Simulation summary

Calculations on hexagonal La2O3 [P-3m1, #164] with DFT (r2SCAN) yield a calculated bandgap energy of 4.24 eV. As measured, it has a band gap of 5.8 eV (hexagonal). Calculations on TaW2CN2 [Amm2, #38] (in the VW2CN2 lattice) with DFT (PBE) yield a calculated bandgap energy of 0.00 eV.